Calculated properties

Compound; Symmetry; Theory; Energy of mixing from Rb2KNb3O9 and Rb2KTa3O9 in the P3m1 structure [meV/atom]
Rb2KTa2NbO9; P3m1; DFT-HSE06; 3.434